DFT results

3C-SiC (F-43m), Ir on C's site, charge +1 / DFT-r2SCAN / distance of the iridium atom from its nominal lattice position 0.00 Å